At the r²SCAN with HSE06 band edges level, a Mo-for-Ga substitution (MoGa) in luzonite AlAs₄Ga₃ (chemically ordered alloy) (remark: a further charge may be stable) shows an upper limit of the stable charge-state range of 1 e and a lowest thermodynamically stable charge state of -1 e.